Computed values

With PBE0-D3(BJ)//ωB97X-D3(BJ), we obtain for gaseous S(O)H2 (name: dihydridooxosulfur) a vertical ionization energy of 10.10 eV.
Calculations on gaseous ScCl (name: scandium monochloride) with PBE0-D3(BJ)//ωB97X-D3(BJ) (remark: not checked against measurements; a ground state's spin is unsure; not a one-electron transition, so may not be a spectrum's first strong band) yield a vertical ionization energy of 6.43 eV.
Calculations on gaseous HfF2(OH) (name: difluoro(hydroxo)hafnium) with r2SCAN-D4//ωB97X-D3(BJ) (remark: not checked against measurements) yield a vertical ionization energy of 7.87 eV, an adiabatic ionization energy of 7.46 eV, a vertical electron affinity of 0.70 eV, an adiabatic electron affinity of 0.77 eV and an anion vertical detachment energy of 1.07 eV.
Calculations on gaseous SnMe2Br (name: bromodimethyltin) with r2SCAN-D4//ωB97X-D3(BJ) (remark: not checked against measurements) yield a vertical ionization energy of 7.80 eV, an adiabatic ionization energy of 6.98 eV, a vertical electron affinity of 1.53 eV, an adiabatic electron affinity of 2.28 eV and an anion vertical detachment energy of 2.64 eV.
Calculations on gaseous SnCl2I (name: dichloroiodotin) with B2GP-PLYP-D3(BJ)//ωB97X-D3(BJ) (remark: not checked against measurements) yield a vertical ionization energy of 9.00 eV, an adiabatic ionization energy of 8.27 eV and an adiabatic electron affinity of 4.02 eV.
With r2SCAN-D4//ωB97X-D3(BJ), we obtain for gaseous Ga(OiPr) (name: isopropoxogallium) (remark: not checked against measurements) a vertical ionization energy of 8.81 eV and an adiabatic ionization energy of 8.61 eV.
With r2SCAN-D4//ωB97X-D3(BJ), we obtain for gaseous GaHBr2 (name: dibromohydridogallium) (remark: this method's mean absolute error is over its lab check's limit) a vertical ionization energy of 10.27 eV.
Calculations on gaseous ZrCl3(NH2) (name: amidotrichlorozirconium) with ωB97M-V//ωB97X-D3(BJ) (remark: not checked against measurements) yield a vertical ionization energy of 10.49 eV, an adiabatic ionization energy of 9.77 eV, a vertical electron affinity of 0.57 eV, an adiabatic electron affinity of 1.10 eV and an anion vertical detachment energy of 1.67 eV.
With ωB97M-V//ωB97X-D3(BJ), we obtain for gaseous ReH4 (name: rhenium tetrahydride) (remark: not checked against measurements) a vertical ionization energy of 8.18 eV, an adiabatic ionization energy of 8.21 eV, a vertical electron affinity of 1.27 eV, an adiabatic electron affinity of 1.50 eV and an anion vertical detachment energy of 3.13 eV.
Calculations on gaseous Ge(CF3) (name: (trifluoromethyl)germanium) with ωB97M-V//ωB97X-D3(BJ) (remark: not checked against measurements) yield a vertical ionization energy of 8.22 eV, an adiabatic ionization energy (the cation is rearranged) of 7.18 eV, a vertical electron affinity of 1.54 eV, an adiabatic electron affinity of 1.69 eV and an anion vertical detachment energy of 1.76 eV.
With ωB97M-V//ωB97X-D3(BJ), we obtain for gaseous AlMe(acac) (name: (acetylacetonato)(methyl)aluminium) (remark: not checked against measurements) a vertical ionization energy of 5.91 eV, an adiabatic ionization energy of 4.73 eV and a vertical electron affinity of 0.33 eV.
Calculations on gaseous HfF4(NH3) (name: amminetetrafluorohafnium) with r2SCAN-D4//ωB97X-D3(BJ) (remark: not checked against measurements) yield a vertical ionization energy of 12.03 eV and an adiabatic ionization energy (the cation is in loosely held pieces) of 10.32 eV.
With ωB97M-V//ωB97X-D3(BJ), we obtain for gaseous B(tBu)Cl2 (name: (tert-butyl)dichloroborane) a vertical ionization energy of 10.56 eV and an adiabatic ionization energy of 9.63 eV.
Calculations on gaseous SiCpF3 (name: (cyclopentadienyl)trifluorosilane) with ωB97M-V//ωB97X-D3(BJ) (remark: not checked against measurements) yield a vertical ionization energy of 8.98 eV and an adiabatic ionization energy of 8.63 eV.
With B2GP-PLYP-D3(BJ)//ωB97X-D3(BJ), we obtain for gaseous SiH2(CO) (name: carbonyldihydridosilicon) (remark: not checked against measurements) a vertical ionization energy of 8.87 eV, an adiabatic ionization energy of 8.33 eV, an adiabatic electron affinity of 0.49 eV and an anion vertical detachment energy of 1.24 eV.
With r2SCAN-D4//ωB97X-D3(BJ), we obtain for gaseous WO2Br (name: bromodioxotungsten) (remark: not checked against measurements) a vertical ionization energy of 9.85 eV, an adiabatic ionization energy of 9.27 eV, a vertical electron affinity of 2.19 eV, an adiabatic electron affinity of 2.35 eV and an anion vertical detachment energy of 2.45 eV.
Calculations on gaseous Mo(CO)2(CNMe) (name: dicarbonyl(methyl isocyanide)molybdenum) with PBE0-D3(BJ)//ωB97X-D3(BJ) yield a vertical ionization energy of 7.07 eV.
With PBE0-D3(BJ)//ωB97X-D3(BJ), we obtain for gaseous AlFBr (name: bromofluoroaluminium) (remark: not checked against measurements) a vertical ionization energy of 9.04 eV, a vertical electron affinity of 1.75 eV, an adiabatic electron affinity of 2.19 eV and an anion vertical detachment energy of 2.66 eV.
Calculations on gaseous SnH2(OH2) (name: aquadihydridotin) with ωB97M-V//ωB97X-D3(BJ) (remark: not checked against measurements) yield a vertical ionization energy of 8.24 eV, an adiabatic ionization energy (the cation is in loosely held pieces) of 7.10 eV, a vertical electron affinity of 0.05 eV, an adiabatic electron affinity (the anion is in loosely held pieces) of 1.07 eV and an anion vertical detachment energy (the anion is in loosely held pieces) of 1.55 eV.
Calculations on gaseous Mo(O)Et (name: ethyloxomolybdenum) with PBE0-D3(BJ)//ωB97X-D3(BJ) (remark: not checked against measurements) yield a vertical ionization energy of 7.33 eV and a vertical electron affinity of 0.51 eV.
Calculations on gaseous CCl2BrI (name: bromodichloroiodomethane) with ωB97M-V//ωB97X-D3(BJ) yield a vertical ionization energy of 9.72 eV.
With PBE0-D3(BJ)//ωB97X-D3(BJ), we obtain for gaseous AlCl(NHtBu) (name: (tert-butylamido)chloroaluminium) (remark: not checked against measurements) a vertical ionization energy of 7.98 eV, an adiabatic ionization energy (the cation is rearranged) of 6.59 eV, a vertical electron affinity of 1.12 eV, an adiabatic electron affinity of 1.60 eV and an anion vertical detachment energy of 2.06 eV.
Calculations on gaseous YMe2(OH) (name: hydroxodimethylyttrium) with PBE0-D3(BJ)//ωB97X-D3(BJ) (remark: not checked against measurements) yield a vertical ionization energy of 8.07 eV, an adiabatic ionization energy of 7.60 eV, a vertical electron affinity of 0.50 eV, an adiabatic electron affinity of 0.70 eV and an anion vertical detachment energy of 0.78 eV.
Calculations on gaseous OsS3 (name: osmium trisulfide) with ωB97M-V//ωB97X-D3(BJ) (remark: not checked against measurements) yield a vertical ionization energy of 9.66 eV, an adiabatic ionization energy of 9.44 eV, a vertical electron affinity of 2.57 eV, an adiabatic electron affinity of 2.71 eV and an anion vertical detachment energy of 2.83 eV.